{"formula": "orthorhombic MoNb₁₂Ta₃", "sg": "Amm2", "xc": "r2SCAN meta-GGA", "atomic volume [Å3/atom]": 17.8}
{"formula": "rhombohedral Cu₄GaP₁₀", "sg": "R3m", "xc": "r2SCAN meta-GGA", "a [angstrom]": 7.058, "length of lattice vector c [angstrom]": 17.56}
{"formula": "triclinic ordered W₀.₇₅Mo₀.₂₅Se₁.₂₅Te₀.₇₅", "sg": "P1", "case": "neutral selenium vacancy (V(Se)) (site 2 of 5), 24-atom cell, from the pure elements", "xc": "r2SCAN+rVV10", "defect formation enthalpy ΔHf [eV]": 3.42}
{"formula": "TaCuZn2", "case": "(110) film, about 8 Å thick, with Ni for the outermost Cu", "xc": "r2SCAN meta-GGA", "electronic DOS in a window of about ±0.2 eV centered on the Fermi energy [states/eV per atom]": 0.509}